Relaxed structures from a DFT study of Ge on Si's site at the Si core of the basal 90° Shockley partial in SiC (P63mc)

They can include metastable forms and reference structures, such as a clean host or a free molecule. Learned potentials proposed many of the starting structures, and made any amorphous part.

The defect in the dipole's cell (C448GeSi447), relaxed in r2SCAN:
896
Lattice="19.5304 -20.1947 -1.4829 17.7455 20.1947 1.5496 0 0 12.3107" pbc="T T T"
C 7.012 -2.979 -0.085
Si 5.334 -2.253 -0.105
C 19.105 -17.97 -0.037
Si 20.903 -17.345 -0.037
C 20.985 -15.451 -0.012
C 15.691 -15.424 -0.016
Si 17.464 -14.801 -0.01
Si 22.777 -14.827 -0.005
C 17.5 -12.908 0.012
C 22.815 -12.921 0.022
Si 15.737 -12.276 0.014
Si 21.042 -12.286 0.02
Si 26.389 -12.314 0.046
C 10.429 -10.414 0.024
C 15.736 -10.396 0.033
C 21.052 -10.391 0.04
Si 13.963 -9.778 0.033
Si 19.272 -9.76 0.041
Si 24.619 -9.748 0.049
C 8.648 -7.951 0.005
Si 10.42 -7.356 0.038
C 31.813 -5.316 0.027
Si 6.935 -4.852 -0.033
Si 28.179 -4.575 0.037
C 33.737 -2.812 -0.009
C 28.168 -2.599 0.002
Si 31.969 -2.15 -0.024
C 26.399 -10.396 0.052
C 13.941 -7.9 0.052
C 19.25 -7.863 0.061
C 24.615 -7.831 0.065
C 29.973 -7.824 0.052
Si 15.696 -7.258 0.061
Si 21.022 -7.231 0.067
Si 26.399 -7.177 0.067
C 10.412 -5.507 0.062
C 15.644 -5.375 0.086
C 20.967 -5.339 0.089
C 26.383 -5.256 0.081
Si 12.139 -4.818 0.085
Si 17.391 -4.727 0.092
Si 22.737 -4.693 0.096
C 12.084 -2.933 0.133
C 17.276 -2.835 0.116
C 22.62 -2.799 0.126
Si 15.481 -2.219 0.126
Si 20.792 -2.187 0.12
Si 26.218 -2.085 0.122
C 20.575 -0.303 0.14
Si 18.769 0.323 0.131
Si 10.32 -2.407 0.157
C 15.254 -0.333 0.153
C 25.808 -0.247 0.241
Si 13.427 0.279 0.199
Si 24.035 0.367 0.185
C 9.897 -0.573 0.453
C 8.31 -0.558 1.1
C 29.635 -0.195 1.305
C 4.438 -2.875 1.446
Si 7.89 -2.391 1.441
Si 2.714 -2.213 1.449
C 2.932 -0.318 1.409
Si 4.76 0.293 1.363
Si 31.423 0.385 1.422
C 4.939 2.184 1.428
Si 6.779 2.768 1.437
Si 18.247 -17.333 1.505
C 23.658 -15.471 1.53
C 18.33 -15.441 1.526
Si 14.835 -14.776 1.527
Si 20.111 -14.812 1.531
C 14.858 -12.893 1.549
Si 7.767 -7.35 1.538
C 7.78 -5.494 1.521
C 31 -2.759 1.529
Si 34.671 -2.185 1.524
Si 29.209 -2.051 1.502
C 34.882 -0.291 1.487
Si 36.686 0.333 1.498
C 31.59 2.275 1.497
Si 33.363 2.883 1.51
Si 28.17 3.036 1.522
C 6.821 4.677 1.494
C 28.184 4.88 1.541
Si 29.952 5.457 1.538
Si 10.43 10.439 1.544
C 15.8 12.31 1.53
C 21.1 12.284 1.533
Si 17.585 12.932 1.527
Si 22.871 12.888 1.534
Si 12.242 12.975 1.528
C 17.645 14.825 1.505
C 22.909 14.764 1.51
Si 14.1 15.485 1.502
Si 19.436 15.452 1.499
C 19.556 17.349 1.468
Si 17.812 17.996 1.468
C 20.152 -12.913 1.554
C 25.489 -12.945 1.577
Si 13.092 -12.27 1.551
Si 18.383 -12.283 1.555
Si 23.713 -12.295 1.567
C 13.088 -10.404 1.568
C 18.388 -10.394 1.575
C 23.725 -10.389 1.584
Si 11.313 -9.805 1.566
Si 16.613 -9.764 1.576
Si 21.942 -9.755 1.583
Si 27.291 -9.747 1.594
C 11.302 -7.944 1.577
C 16.588 -7.875 1.597
C 21.928 -7.851 1.602
C 27.296 -7.818 1.602
Si 13.054 -7.297 1.593
Si 18.351 -7.243 1.603
Si 23.706 -7.21 1.608
Si 29.08 -7.17 1.59
C 13.019 -5.424 1.62
C 18.294 -5.355 1.626
C 23.665 -5.311 1.628
C 29.093 -5.235 1.577
Si 9.542 -4.917 1.602
Si 14.752 -4.752 1.63
Si 20.053 -4.714 1.632
Si 30.925 -4.66 1.563
Si 25.445 -4.646 1.632
C 10.51 2.085 1.649
C 21.249 2.229 1.646
C 26.43 2.446 1.634
Si 12.304 2.77 1.648
Si 17.701 2.837 1.641
Si 22.988 2.875 1.645
C 12.237 4.673 1.605
C 17.614 4.726 1.612
C 22.922 4.76 1.61
Si 8.627 5.288 1.561
Si 14.021 5.332 1.604
Si 19.379 5.365 1.607
Si 24.663 5.433 1.596
C 8.636 7.22 1.555
C 13.992 7.24 1.579
C 19.339 7.258 1.583
C 24.643 7.303 1.577
C 29.956 7.324 1.559
Si 12.204 7.865 1.57
Si 17.558 7.88 1.579
Si 22.869 7.895 1.579
Si 28.18 7.923 1.562
C 12.207 9.779 1.551
C 17.55 9.771 1.557
C 22.856 9.767 1.562
Si 15.776 10.408 1.551
Si 21.089 10.397 1.556
Si 26.397 10.381 1.565
C 9.558 -3.087 1.667
C 14.651 -2.859 1.662
C 19.933 -2.821 1.656
C 25.352 -2.746 1.67
Si 12.867 -2.26 1.682
Si 18.125 -2.201 1.656
Si 23.487 -2.156 1.67
C 17.919 -0.316 1.671
C 23.223 -0.278 1.722
Si 16.105 0.309 1.683
Si 21.42 0.338 1.684
C 15.938 2.202 1.651
C 12.577 -0.377 1.765
Si 10.705 0.186 1.892
Ge 26.667 0.522 1.87
Si 7.493 0.207 2.747
Si 28.88 0.553 2.816
C 5.621 -0.359 2.874
C 19.105 -17.97 3.041
Si 20.903 -17.345 3.041
Si 6.935 -4.852 3.045
C 7.012 -2.979 2.993
Si 5.334 -2.253 2.973
C 32.242 -0.263 2.979
Si 2.075 0.321 2.957
Si 34.04 0.349 3.022
C 7.686 2.106 2.967
C 2.242 2.213 2.98
C 34.208 2.24 3.047
C 29.01 2.397 3.04
Si 4.057 2.826 2.975
Si 30.772 2.946 3.043
Si 5.931 5.333 3.034
C 14.976 14.841 3.044
C 20.29 14.808 3.044
Si 22.071 15.422 3.04
Si 16.779 15.465 3.039
C 16.897 17.363 3.013
C 20.985 -15.451 3.066
C 15.69 -15.424 3.062
Si 17.464 -14.801 3.068
Si 22.777 -14.827 3.073
C 17.5 -12.908 3.09
C 22.815 -12.921 3.1
Si 15.737 -12.276 3.092
Si 21.042 -12.287 3.098
Si 26.389 -12.314 3.123
C 10.429 -10.414 3.102
C 15.736 -10.396 3.111
C 21.052 -10.391 3.118
C 26.399 -10.396 3.13
Si 13.963 -9.778 3.111
Si 19.272 -9.76 3.119
Si 24.619 -9.748 3.127
C 8.648 -7.951 3.083
C 13.941 -7.9 3.13
C 19.25 -7.864 3.139
C 24.615 -7.831 3.143
C 29.973 -7.824 3.129
Si 10.42 -7.356 3.115
Si 15.696 -7.258 3.139
Si 21.022 -7.231 3.144
Si 26.399 -7.178 3.144
C 10.412 -5.507 3.14
C 31.813 -5.317 3.105
Si 28.18 -4.576 3.115
C 33.737 -2.811 3.069
C 28.169 -2.603 3.082
Si 31.969 -2.15 3.054
Si 9.545 2.693 3.139
C 9.528 4.627 3.118
C 14.935 4.71 3.149
C 25.543 4.84 3.139
C 30.814 4.818 3.071
Si 11.32 5.297 3.133
Si 16.709 5.354 3.145
Si 22.031 5.382 3.145
Si 27.3 5.47 3.091
C 11.311 7.221 3.111
C 16.671 7.252 3.121
C 21.996 7.268 3.122
C 27.295 7.33 3.1
Si 9.531 7.866 3.095
Si 14.885 7.873 3.115
Si 20.22 7.883 3.119
Si 25.519 7.914 3.113
C 9.537 9.789 3.083
C 14.882 9.773 3.093
C 20.207 9.768 3.098
C 25.511 9.774 3.106
Si 13.105 10.417 3.087
Si 18.438 10.404 3.092
Si 23.737 10.387 3.098
C 13.127 12.329 3.07
C 18.458 12.3 3.069
C 23.739 12.26 3.079
Si 14.92 12.945 3.065
Si 20.234 12.919 3.068
C 15.644 -5.375 3.164
C 20.967 -5.339 3.166
C 26.383 -5.257 3.16
Si 12.139 -4.818 3.163
Si 17.391 -4.727 3.169
Si 22.737 -4.694 3.174
C 12.084 -2.933 3.211
C 17.276 -2.835 3.194
C 22.62 -2.8 3.204
Si 10.32 -2.407 3.234
Si 15.481 -2.219 3.203
Si 20.792 -2.187 3.198
Si 26.219 -2.087 3.223
C 15.254 -0.333 3.231
C 20.575 -0.304 3.217
Si 18.769 0.323 3.207
C 13.245 2.171 3.2
C 18.605 2.215 3.184
C 23.869 2.259 3.191
Si 15.019 2.818 3.184
Si 20.357 2.851 3.18
Si 25.568 2.979 3.175
C 20.275 4.737 3.151
Si 13.427 0.279 3.276
Si 24.05 0.367 3.28
C 25.825 -0.249 3.429
C 9.897 -0.573 3.53
C 8.31 -0.558 4.178
C 29.628 -0.195 4.389
Si 4.76 0.293 4.441
C 4.438 -2.875 4.524
Si 7.89 -2.391 4.519
Si 2.714 -2.213 4.527
C 2.932 -0.318 4.487
Si 31.42 0.387 4.506
C 4.939 2.184 4.506
Si 6.779 2.768 4.515
C 19.556 17.349 4.545
Si 17.812 17.996 4.546
C 18.008 19.892 4.519
Si 18.247 -17.333 4.583
C 23.658 -15.471 4.608
C 18.329 -15.441 4.603
Si 14.834 -14.776 4.605
Si 20.111 -14.812 4.608
C 14.857 -12.894 4.627
C 20.152 -12.913 4.632
Si 13.092 -12.271 4.628
Si 18.383 -12.283 4.633
Si 23.713 -12.295 4.645
C 13.088 -10.405 4.645
Si 11.313 -9.806 4.643
Si 7.767 -7.35 4.615
C 7.78 -5.494 4.598
Si 30.925 -4.66 4.641
C 31 -2.759 4.607
Si 34.671 -2.185 4.602
Si 29.209 -2.054 4.58
C 34.883 -0.291 4.566
Si 36.686 0.333 4.576
C 31.589 2.276 4.575
Si 33.363 2.883 4.588
Si 28.166 3.02 4.604
C 6.821 4.677 4.571
C 28.179 4.869 4.618
Si 8.627 5.288 4.639
Si 29.949 5.452 4.616
C 8.636 7.22 4.633
C 29.954 7.321 4.636
Si 12.204 7.865 4.647
Si 28.18 7.923 4.64
C 12.207 9.779 4.628
C 17.55 9.771 4.634
C 22.856 9.767 4.64
Si 10.43 10.439 4.621
Si 15.776 10.408 4.628
Si 21.088 10.397 4.633
Si 26.397 10.381 4.643
C 15.8 12.31 4.607
C 21.1 12.284 4.611
Si 17.585 12.932 4.604
Si 22.871 12.887 4.612
Si 12.242 12.975 4.606
C 17.645 14.825 4.582
C 22.909 14.764 4.588
Si 14.1 15.485 4.58
Si 19.436 15.452 4.577
C 25.489 -12.945 4.654
C 18.388 -10.394 4.653
C 23.725 -10.39 4.661
Si 16.613 -9.765 4.654
Si 21.942 -9.755 4.661
Si 27.291 -9.747 4.672
C 11.302 -7.944 4.655
C 16.588 -7.875 4.674
C 21.927 -7.852 4.68
C 27.296 -7.819 4.679
Si 13.054 -7.297 4.67
Si 18.351 -7.243 4.681
Si 23.705 -7.211 4.685
Si 29.08 -7.171 4.668
C 13.019 -5.424 4.698
C 18.294 -5.355 4.704
C 23.663 -5.314 4.706
C 29.093 -5.236 4.655
Si 9.542 -4.917 4.68
Si 14.752 -4.752 4.707
Si 20.053 -4.714 4.71
Si 25.443 -4.652 4.712
C 9.557 -3.086 4.744
C 14.651 -2.859 4.74
C 19.932 -2.821 4.734
Si 18.124 -2.201 4.734
Si 23.483 -2.159 4.749
C 17.918 -0.316 4.748
C 10.51 2.086 4.726
C 15.937 2.202 4.728
C 21.248 2.229 4.724
C 26.432 2.387 4.713
Si 12.304 2.77 4.725
Si 17.7 2.837 4.718
Si 22.987 2.876 4.723
C 12.237 4.673 4.682
C 17.614 4.726 4.689
C 22.921 4.761 4.688
Si 14.021 5.332 4.681
Si 19.379 5.365 4.685
Si 24.662 5.435 4.675
C 13.992 7.24 4.656
C 19.339 7.258 4.661
C 24.642 7.304 4.656
Si 17.558 7.88 4.656
Si 22.868 7.896 4.657
C 25.346 -2.758 4.755
Si 12.867 -2.26 4.76
C 12.577 -0.377 4.842
C 23.212 -0.28 4.801
Si 16.105 0.309 4.76
Si 21.415 0.337 4.761
Si 10.705 0.186 4.97
Si 26.62 0.541 4.976
Si 7.493 0.207 5.824
Si 28.832 0.549 5.89
C 5.621 -0.359 5.952
Si 2.075 0.321 6.035
C 7.686 2.106 6.045
C 19.105 -17.97 6.119
Si 20.903 -17.345 6.119
C 20.985 -15.451 6.143
C 15.69 -15.424 6.14
Si 17.464 -14.801 6.146
Si 6.935 -4.852 6.122
C 7.012 -2.979 6.071
C 33.737 -2.811 6.147
Si 5.334 -2.253 6.051
Si 31.969 -2.15 6.133
C 32.241 -0.263 6.057
Si 34.039 0.349 6.099
C 2.242 2.213 6.058
C 34.207 2.239 6.125
C 29.01 2.395 6.12
Si 4.057 2.826 6.053
Si 30.769 2.944 6.122
C 30.813 4.817 6.149
Si 5.931 5.333 6.111
C 13.127 12.329 6.147
C 18.458 12.3 6.147
Si 14.92 12.945 6.143
Si 20.234 12.919 6.145
C 14.977 14.841 6.122
C 20.29 14.808 6.121
Si 22.071 15.422 6.118
Si 16.779 15.465 6.117
C 16.897 17.363 6.091
Si 22.777 -14.827 6.151
C 17.5 -12.908 6.168
C 22.815 -12.921 6.177
Si 15.737 -12.276 6.169
Si 21.042 -12.287 6.176
Si 26.389 -12.314 6.201
C 10.429 -10.415 6.179
C 15.736 -10.396 6.188
C 21.052 -10.391 6.195
C 26.399 -10.397 6.207
Si 13.963 -9.779 6.188
Si 19.272 -9.76 6.196
Si 24.619 -9.748 6.205
C 8.648 -7.951 6.16
C 13.941 -7.9 6.207
C 19.249 -7.864 6.216
C 24.615 -7.832 6.221
C 29.973 -7.825 6.207
Si 10.42 -7.356 6.193
Si 15.696 -7.258 6.216
Si 21.021 -7.231 6.222
Si 26.399 -7.179 6.223
C 10.412 -5.507 6.217
C 15.644 -5.375 6.241
C 20.966 -5.34 6.244
C 26.384 -5.26 6.238
C 31.813 -5.316 6.182
Si 12.139 -4.818 6.24
Si 17.391 -4.727 6.247
Si 28.179 -4.576 6.192
C 28.169 -2.601 6.158
Si 9.545 2.693 6.217
C 9.528 4.627 6.196
C 14.935 4.71 6.227
C 20.275 4.738 6.229
C 25.545 4.832 6.213
Si 11.321 5.297 6.211
Si 16.709 5.354 6.223
Si 22.029 5.382 6.223
Si 27.3 5.467 6.168
C 11.311 7.221 6.188
C 16.671 7.252 6.198
C 21.995 7.268 6.199
C 27.295 7.327 6.177
Si 9.531 7.866 6.172
Si 14.885 7.873 6.192
Si 20.219 7.884 6.196
Si 25.519 7.914 6.19
C 9.537 9.789 6.161
C 14.882 9.773 6.171
C 20.207 9.768 6.176
C 25.511 9.774 6.183
Si 13.105 10.417 6.164
Si 18.438 10.404 6.17
Si 23.738 10.387 6.176
C 23.739 12.26 6.156
Si 22.736 -4.695 6.251
C 12.084 -2.933 6.288
C 17.276 -2.835 6.271
C 22.617 -2.801 6.282
Si 10.32 -2.407 6.312
Si 15.48 -2.218 6.281
Si 20.79 -2.187 6.276
Si 26.221 -2.078 6.29
C 15.253 -0.333 6.308
C 20.571 -0.304 6.295
Si 18.766 0.323 6.285
C 13.245 2.171 6.277
C 18.604 2.215 6.261
C 23.866 2.259 6.268
Si 15.019 2.818 6.262
Si 20.356 2.851 6.257
Si 25.569 2.97 6.251
Si 13.427 0.279 6.354
Si 24.042 0.368 6.352
C 25.837 -0.223 6.464
C 9.897 -0.573 6.608
C 8.31 -0.558 7.256
C 29.622 -0.195 7.461
Si 4.76 0.293 7.519
C 4.438 -2.875 7.602
Si 7.89 -2.391 7.596
Si 2.714 -2.213 7.604
C 2.933 -0.318 7.565
C 34.882 -0.291 7.643
Si 31.413 0.386 7.581
C 4.939 2.184 7.583
Si 6.779 2.768 7.593
C 6.821 4.677 7.649
C 19.556 17.349 7.623
Si 17.812 17.996 7.624
C 18.009 19.892 7.597
Si 18.246 -17.333 7.66
C 23.658 -15.471 7.686
C 18.329 -15.441 7.681
Si 14.834 -14.776 7.682
Si 20.111 -14.812 7.686
C 14.857 -12.894 7.704
C 20.152 -12.913 7.71
C 25.489 -12.945 7.732
Si 13.092 -12.271 7.706
Si 18.383 -12.283 7.711
Si 23.713 -12.295 7.722
C 13.088 -10.405 7.723
C 18.388 -10.394 7.731
C 23.725 -10.39 7.739
Si 11.313 -9.806 7.721
Si 16.613 -9.765 7.731
Si 21.942 -9.755 7.739
Si 27.292 -9.748 7.75
C 11.302 -7.944 7.732
Si 7.767 -7.35 7.693
Si 13.054 -7.297 7.748
Si 29.08 -7.171 7.745
C 7.78 -5.494 7.676
C 29.093 -5.236 7.733
Si 30.925 -4.659 7.718
C 30.999 -2.758 7.685
Si 34.671 -2.185 7.679
Si 29.208 -2.051 7.657
Si 36.686 0.333 7.654
C 31.588 2.275 7.653
Si 33.362 2.882 7.666
Si 28.166 3.021 7.68
C 28.179 4.869 7.696
Si 8.627 5.288 7.716
Si 29.948 5.451 7.693
C 8.637 7.22 7.71
C 13.992 7.24 7.734
C 19.339 7.258 7.738
C 24.643 7.301 7.732
C 29.954 7.32 7.714
Si 12.204 7.865 7.725
Si 17.558 7.88 7.734
Si 22.868 7.895 7.734
Si 28.18 7.922 7.717
C 12.207 9.779 7.706
C 17.55 9.771 7.712
C 22.856 9.767 7.717
Si 10.43 10.439 7.699
Si 15.776 10.408 7.706
Si 21.089 10.397 7.711
Si 26.397 10.381 7.721
C 15.8 12.31 7.685
C 21.1 12.284 7.689
Si 17.585 12.932 7.682
Si 22.871 12.887 7.69
Si 12.242 12.975 7.684
C 17.645 14.825 7.66
C 22.909 14.764 7.666
Si 14.1 15.485 7.658
Si 19.436 15.452 7.655
C 16.588 -7.875 7.752
C 21.927 -7.851 7.758
C 27.297 -7.82 7.757
Si 18.351 -7.243 7.758
Si 23.706 -7.211 7.763
C 13.019 -5.424 7.775
C 18.294 -5.355 7.781
C 23.664 -5.312 7.783
Si 9.542 -4.917 7.757
Si 14.752 -4.752 7.785
Si 20.052 -4.714 7.787
Si 25.444 -4.648 7.787
C 9.557 -3.086 7.822
C 14.651 -2.859 7.818
C 19.931 -2.822 7.811
C 25.348 -2.749 7.824
Si 12.867 -2.26 7.837
Si 18.123 -2.201 7.812
Si 23.483 -2.158 7.824
C 17.916 -0.316 7.825
Si 16.104 0.309 7.838
Si 21.414 0.338 7.837
C 10.51 2.085 7.804
C 15.937 2.202 7.806
C 21.247 2.229 7.801
C 26.431 2.389 7.792
Si 12.304 2.77 7.803
Si 17.7 2.837 7.796
Si 22.986 2.877 7.8
C 12.237 4.673 7.76
C 17.614 4.726 7.767
C 22.92 4.761 7.765
Si 14.021 5.332 7.759
Si 19.378 5.365 7.763
Si 24.663 5.431 7.75
C 12.577 -0.377 7.92
C 23.213 -0.28 7.875
Si 10.705 0.186 8.047
Si 26.62 0.543 8.037
Si 7.493 0.207 8.902
C 5.621 -0.359 9.029
Si 28.832 0.549 8.964
C 7.012 -2.979 9.148
Si 5.334 -2.253 9.128
C 32.239 -0.263 9.133
Si 2.075 0.321 9.112
C 7.686 2.106 9.122
C 2.242 2.213 9.135
Si 4.057 2.826 9.13
C 19.105 -17.97 9.196
Si 20.903 -17.345 9.196
C 20.985 -15.451 9.221
C 15.69 -15.424 9.217
Si 17.464 -14.801 9.223
Si 22.777 -14.827 9.228
C 17.5 -12.908 9.245
Si 15.737 -12.276 9.247
C 8.648 -7.951 9.238
Si 6.935 -4.852 9.2
C 33.737 -2.811 9.224
C 28.168 -2.601 9.235
Si 31.968 -2.15 9.21
Si 34.038 0.349 9.176
C 34.207 2.239 9.202
C 29.009 2.395 9.197
Si 30.768 2.944 9.199
C 30.813 4.817 9.227
Si 5.931 5.333 9.189
Si 27.3 5.467 9.245
C 9.537 9.789 9.239
C 14.882 9.773 9.248
Si 13.105 10.417 9.242
Si 18.438 10.404 9.247
C 13.127 12.329 9.225
C 18.458 12.3 9.225
C 23.739 12.26 9.234
Si 14.92 12.945 9.221
Si 20.234 12.918 9.223
C 14.976 14.841 9.2
C 20.29 14.808 9.199
Si 22.071 15.422 9.195
Si 16.779 15.465 9.195
C 16.897 17.363 9.168
C 22.815 -12.921 9.255
Si 21.042 -12.287 9.253
Si 26.389 -12.314 9.279
C 10.429 -10.415 9.256
C 15.736 -10.396 9.266
C 21.052 -10.391 9.273
C 26.399 -10.397 9.285
Si 13.963 -9.778 9.266
Si 19.272 -9.76 9.274
Si 24.619 -9.748 9.282
C 13.941 -7.9 9.285
C 19.249 -7.864 9.294
C 24.615 -7.832 9.298
C 29.973 -7.824 9.285
Si 10.42 -7.356 9.271
Si 15.696 -7.258 9.294
Si 21.021 -7.231 9.3
Si 26.399 -7.179 9.299
C 10.412 -5.507 9.295
C 15.644 -5.375 9.319
C 20.966 -5.34 9.321
C 26.384 -5.259 9.313
C 31.813 -5.316 9.26
Si 12.139 -4.818 9.318
Si 17.391 -4.727 9.325
Si 22.736 -4.695 9.328
Si 28.179 -4.576 9.27
C 17.276 -2.835 9.349
C 18.604 2.215 9.339
C 23.865 2.26 9.345
Si 9.545 2.693 9.294
Si 15.019 2.818 9.34
Si 20.355 2.851 9.335
Si 25.569 2.97 9.328
C 9.528 4.627 9.274
C 14.935 4.71 9.304
C 20.275 4.738 9.306
C 25.545 4.832 9.29
Si 11.321 5.297 9.289
Si 16.709 5.354 9.3
Si 22.029 5.382 9.3
C 11.311 7.221 9.266
C 16.671 7.252 9.276
C 21.995 7.268 9.277
C 27.295 7.327 9.255
Si 9.531 7.866 9.25
Si 14.885 7.873 9.27
Si 20.219 7.884 9.274
Si 25.519 7.914 9.267
C 20.207 9.768 9.253
C 25.511 9.774 9.261
Si 23.738 10.386 9.254
C 12.084 -2.933 9.366
C 22.617 -2.801 9.358
Si 10.32 -2.407 9.39
Si 15.481 -2.218 9.359
Si 20.79 -2.187 9.353
Si 26.221 -2.077 9.364
C 15.254 -0.333 9.386
C 20.57 -0.304 9.371
Si 13.427 0.279 9.432
Si 18.766 0.323 9.362
Si 24.041 0.368 9.426
C 13.245 2.171 9.355
C 25.835 -0.222 9.525
C 9.897 -0.573 9.686
C 8.31 -0.558 10.333
C 29.621 -0.193 10.54
C 2.933 -0.318 10.642
Si 4.76 0.293 10.596
Si 18.247 -17.333 10.738
C 4.438 -2.875 10.679
Si 7.89 -2.391 10.674
Si 2.714 -2.213 10.682
Si 29.208 -2.05 10.734
C 34.883 -0.291 10.719
Si 36.686 0.333 10.731
Si 31.412 0.387 10.658
C 4.939 2.184 10.661
C 31.588 2.275 10.73
Si 6.779 2.768 10.67
Si 33.362 2.882 10.743
C 6.821 4.677 10.727
C 17.645 14.825 10.738
C 22.909 14.764 10.743
Si 14.1 15.485 10.735
Si 19.436 15.452 10.732
C 19.556 17.349 10.701
Si 17.812 17.996 10.701
C 18.009 19.892 10.674
C 23.658 -15.471 10.763
C 18.329 -15.441 10.759
Si 14.834 -14.776 10.76
Si 20.111 -14.812 10.764
C 14.858 -12.893 10.782
C 20.152 -12.913 10.788
C 25.489 -12.945 10.81
Si 13.092 -12.27 10.783
Si 18.383 -12.283 10.788
Si 23.713 -12.295 10.8
C 13.088 -10.404 10.8
C 18.388 -10.394 10.808
C 23.725 -10.389 10.817
Si 11.313 -9.805 10.799
Si 16.613 -9.764 10.809
Si 21.942 -9.755 10.816
Si 27.291 -9.747 10.828
C 11.302 -7.944 10.81
C 16.588 -7.875 10.83
C 21.927 -7.852 10.835
C 27.296 -7.819 10.835
Si 7.767 -7.35 10.771
Si 13.054 -7.297 10.826
Si 18.351 -7.243 10.836
Si 23.706 -7.211 10.84
Si 29.079 -7.17 10.823
C 7.78 -5.494 10.754
C 29.092 -5.235 10.81
Si 9.542 -4.917 10.835
Si 30.924 -4.659 10.796
C 30.999 -2.758 10.762
Si 34.671 -2.185 10.757
Si 28.166 3.021 10.758
C 12.237 4.673 10.837
C 17.614 4.726 10.845
C 22.92 4.761 10.843
C 28.179 4.87 10.773
Si 8.627 5.288 10.794
Si 14.021 5.332 10.837
Si 19.379 5.365 10.84
Si 24.662 5.435 10.826
Si 29.949 5.452 10.771
C 8.636 7.22 10.788
C 13.992 7.24 10.812
C 19.339 7.258 10.816
C 24.642 7.304 10.809
C 29.954 7.321 10.792
Si 12.204 7.865 10.803
Si 17.558 7.88 10.812
Si 22.868 7.895 10.812
Si 28.18 7.923 10.795
C 12.207 9.779 10.784
C 17.55 9.771 10.79
C 22.856 9.767 10.795
Si 10.43 10.439 10.777
Si 15.776 10.408 10.784
Si 21.088 10.397 10.789
Si 26.397 10.381 10.798
C 15.8 12.31 10.763
C 21.1 12.284 10.766
Si 17.585 12.932 10.76
Si 22.871 12.887 10.767
Si 12.242 12.975 10.761
C 13.019 -5.424 10.853
C 18.294 -5.355 10.859
C 23.663 -5.313 10.861
Si 14.752 -4.752 10.863
Si 20.053 -4.714 10.865
Si 25.443 -4.65 10.861
C 9.558 -3.087 10.9
C 14.651 -2.859 10.895
C 19.933 -2.821 10.889
C 25.346 -2.755 10.895
Si 12.867 -2.26 10.915
Si 18.124 -2.201 10.89
Si 23.483 -2.158 10.9
C 17.918 -0.316 10.904
C 23.207 -0.28 10.947
Si 16.105 0.309 10.916
Si 21.412 0.338 10.912
C 10.51 2.085 10.882
C 15.937 2.202 10.884
C 21.247 2.229 10.878
C 26.43 2.388 10.867
Si 12.304 2.77 10.881
Si 17.7 2.837 10.874
Si 22.985 2.877 10.877
C 12.577 -0.377 10.998
Si 10.705 0.186 11.125
Si 26.619 0.54 11.098
Si 7.493 0.207 11.98
Si 28.831 0.549 12.044
C 5.621 -0.359 12.107
C 32.243 -0.263 12.207
Si 2.075 0.321 12.19
C 7.686 2.106 12.2
C 2.242 2.213 12.213
Si 4.057 2.826 12.208
C 16.897 17.363 12.246
Si 34.04 0.349 12.253
C 34.208 2.24 12.279
C 29.008 2.396 12.276
Si 30.768 2.944 12.277
C 30.813 4.817 12.305
Si 5.931 5.333 12.267
Si 27.3 5.47 12.323
C 11.311 7.221 12.344
C 27.295 7.329 12.332
Si 9.531 7.866 12.328
Si 14.885 7.873 12.348
Si 25.519 7.914 12.345
C 9.537 9.789 12.316
C 14.882 9.773 12.326
C 20.207 9.768 12.331
C 25.511 9.774 12.338
Si 13.105 10.417 12.32
Si 18.438 10.404 12.325
Si 23.737 10.387 12.331
C 13.127 12.329 12.303
C 18.458 12.3 12.302
C 23.739 12.26 12.312
Si 14.92 12.945 12.298
Si 20.234 12.919 12.301
C 14.976 14.841 12.277
C 20.29 14.808 12.277
Si 22.071 15.422 12.273
Si 16.779 15.465 12.272
C 13.245 2.171 12.433
C 18.605 2.215 12.417
C 23.866 2.259 12.421
Si 9.545 2.693 12.372
Si 15.019 2.818 12.417
Si 20.357 2.851 12.413
Si 25.567 2.978 12.401
C 9.528 4.627 12.351
C 14.935 4.71 12.382
C 20.275 4.737 12.384
C 25.544 4.839 12.364
Si 11.32 5.297 12.366
Si 16.709 5.353 12.378
Si 22.03 5.382 12.378
C 16.671 7.252 12.354
C 21.996 7.268 12.355
Si 20.22 7.883 12.352
C 18.009 19.892 13.752
